With r2SCAN ΔSCF on r2SCAN+rVV10 geometries, we obtain for an Al atom (in CH3AlCl; bonded to C and Cl, and to Br of the surface) of reacted AlMe2Cl (split into CH3AlBrCl (with Br from the slab, with no bond to the surface) and CH3 (on Si)) on Si(100)-(2×1), with one Br on each dimer atom (coverage 0.85 per nm²) (remark: not checked against measurements; other products may be lower) an Al 2p3/2 core-electron binding energy shift (ΔCEBE) relative to Al attached to 2 C and Cl in an isolated (CH3)2AlCl molecule of -0.89 eV, an Al 2p3/2 initial-state shift with respect to Al bound to 2 C and Cl in the gas-phase AlMe2Cl molecule of 0.72 eV and a ΔBE_final(Al 2p3/2) vs. gas-phase AlMe2Cl, Al with 2 C and Cl neighbours of -1.61 eV. With r²SCAN, we obtain for an In atom (bonded to 5 O and 1 H; to 5 O without the defect; 1.95 Å from the defect) at interstitial H (charge -1; as H on metal; nearest metals Ga at 1.9 Å, In at 1.9 Å, Ga at 3.0 Å, Ga at 3.2 Å and Ga at 3.3 Å) in amorphous In-Ga-Zn oxide (In:Ga:Zn = 2:3:1) (remark: not checked against measurements; a learned potential made the glass; usually not the lowest form at this charge; without the cell's charged background, about 0.2 eV higher per unit of positive charge; with the core hole its sign may differ) an In 1s binding energy shift without final-state effects, relative to the In average in the defect-free film of -0.43 eV and a ΔEB(In 1s, initial state) with respect to the same site in the defect-free cell of -0.51 eV. Calculations on an N atom (in C4H13N2Si; bonded to 2 C and Si; accepting an H bond from N; one of 2 alike) of the adsorbed product of the step N-H* + SiH(NMe2)3 → N-SiH(NMe2)2* + HNMe2 on AlN(10-10), with one NH2 on each top Al and one H on each top N (coverage 1.08 per nm²) with r2SCAN+rVV10 (remark: the product may have lower forms) yield a length of the N–C bond of 1.45 Å, a length of the N–Si bond of 1.73 Å, a length of the hydrogen bond accepted from nitrogen, measured between H and the acceptor of 2.37 Å and a vertical position with respect to the top non-H surface atom prior to adsorption of 2.5 Å. With LAK with a full core hole on r2SCAN geometries, we obtain for an O atom (neighbours Ga at 1.97 Å (which has 5 O), Zn at 2.06 Å (5 O), In at 2.17 Å (6 O), In at 2.20 Å (5 O)) in amorphous In-Ga-Zn-O (In:Ga:Zn = 4:2:3) (pristine structure from quench run 6, 1 eV line broadening, absolute energy scale set by the measured peak of ZnO) (remark: such values missed their lab check; a learned potential made the glass) an E_onset (O K-edge, σ = 0.25 Mb) of 531.84 eV, an O K-edge XAS intensity-weighted average energy (IWAE, 528–548 eV) of 538.80 eV, a 1st peak energy in O K-XANES (of 3 peaks) of 534.1 eV, a position of the 2nd of 3 oxygen K-edge absorption peaks of 538.2 eV and an E_peak (O K-edge absorption, peak 3 of 3) of 540.8 eV. Calculations on a free-standing 0.63 nm thick (100) film of Cu₃Al (Pmmn) (3-layer slab (a shorter than b), T = 300 K, transport along [010]) with RPBE on rescaled r2SCAN geometries (remark: not checked against measurements) yield a ballistic-limit G/W of 8.89 G₀/nm, an area-specific ballistic conductance G_bal/A of 1.07 ×10¹⁵ S/m², a ballistic conductance per unit area relative to bulk of 1.12 and a relative conductivity σ/σ_bulk (constant-τ approximation, same τ for both) of 1.08. With transition-state theory with Eckart tunneling on r2SCAN-D4//ωB97X-D3(BJ), we obtain for the gas-phase reaction Hf(CH3O)3Cp + SiH3NHSiH3 → Hf(N(SiH3)2)(CH3O)3 + CpH (second reactant: a molecular model of an imide bridge; surface modeled: silicon nitride) (remark: not checked against measurements) a base-10 logarithm of the limiting high-pressure rate constant k∞ in cm³ molecule⁻¹ s⁻¹ at 100 °C of -27.1, a base-10 logarithm of the limiting high-pressure rate constant k∞ in cm³ molecule⁻¹ s⁻¹ at 200 °C of -24.8, a base-10 logarithm of the limiting high-pressure rate constant k∞ in cm³ molecule⁻¹ s⁻¹ at 300 °C of -23.2 and a base-10 logarithm of the limiting high-pressure rate constant k∞ in cm³ molecule⁻¹ s⁻¹ at 400 °C of -22.1. With B3LYP-D4/C-PCM with no outer waters, we obtain for aqueous [La(C6H5O7)(OH)(H2O)5]⁻ (square antiprismatic, singlet, ligand bound by 2 carboxyl O, protonated at alcohol O; ligand, in any protonation state: citrate) a bond length r(O-H) at the H bearing the most positive charge of 0.970 Å, a zero-point energy of 653.1 kJ/mol and a co-ordination number of the lanthanum centre of 8. With GGA-PBEsol, we obtain for erbium-doped ZrO₂ in the polar Pca2_1 phase, Er on 6.25% of cation sites with compensating V_O on 1.56% of O sites ((001)-oriented film at -2% epitaxial strain, biaxial, one Zr₃₀Er₂O₆₃ special quasirandom structure, uniform switching through the Pbcm phase, oxygen ions passing through the cation planes) (remark: the same calculation in r2SCAN+rVV10 missed its lab check; real films switch at far lower fields) a homogeneous-switching coercive field from the path's steepest slope, forward of 17.3 MV/cm and an intrinsic coercive field for backward switching, from the steepest slope of the energy path of 16.3 MV/cm.